Calculated properties

Q: What does HSE06 (relaxed in HSE06) + transition-state theory with r2SCAN prefactors give for interstitial H in amorphous In2O3 (in cells of 150 atoms) (150-atom sample no. 5) (remark: a learned potential made the glass; the activation energy is too high, to judge by measurements on In-Ga-Zn oxides)?
A: The activation energy of the defect's diffusivity (charge +1, 100 to 400 °C) is 1.18 eV and the log10 of the diffusivity's Arrhenius prefactor in cm²/s (charge +1, 100 to 400 °C) is -0.7.

Q: What does r2SCAN + transition-state theory give for H_i in a-In-Ti-O (In:Ti = 5:1) (N = 155 atoms, sample 1) (remark: a learned potential made the glass; the activation energy is too high, to judge by measurements on In-Ga-Zn oxides)?
A: The activation energy of the defect's diffusivity (charge +1, 100 to 400 °C) is 1.28 eV and the log10 of the diffusivity's Arrhenius prefactor in cm²/s (charge +1, 100 to 400 °C) is -0.9.

Q: What does r2SCAN + transition-state theory give for H_i in a-In-Zn-O (In:Zn = 2:1) (N = 168 atoms, sample 1) (remark: a learned potential made the glass; the activation energy is too high, to judge by measurements)?
A: The activation energy of the defect's diffusivity (charge +1, 100 to 400 °C) is 1.03 eV and the log10 of the diffusivity's Arrhenius prefactor in cm²/s (charge +1, 100 to 400 °C) is -1.9.